DFT results

GGA-PBEsol gives the band of the antisymmetric Si-O stretch of OH bonded to Si (mixed with the bend of OH bonded to Si; Si-O stretch of OH bonded to Si; one mode per cell) on OH-terminated amorphous SiO₂ (4.1 OH nm⁻²) (A_cell = 1.5 nm²) (remark: not checked against measurements; one small patch, and a learned potential made the glass; rough, from few k-points) a per-cell infrared absorption intensity summed over x and y in the surface plane of 26 km/mol. GGA-PBEsol gives the band of the skeletal bend at Ru bonded to C and 9 Ru (mixed with the skeletal bend at CH2 bonded to C and three Ru; antisymmetric Ru-C stretch of CH2 bonded to C and three Ru; one mode per cell) at the reacting site before the step Et* → CH2=CH2* + H* (earlier: Et is adsorbed alone) on bare Ru(0001) surface (A_cell = 1.0 nm²) (remark: not checked against measurements) a surface-normal component of the infrared intensity per cell of 0.0 km/mol.